Computed values

DFT-LDA predicts that Al1 Ba1 Mg1 Pt2 (space group I-4m2) has a density of states within about 0.2 eV of the Fermi level of 0.447 states/eV per atom.
r2SCAN+rVV10+SOC gives Pt2SSe2Te (space group P3m1) a density of states within about 0.2 eV of the Fermi level of 0.259 states/eV per atom.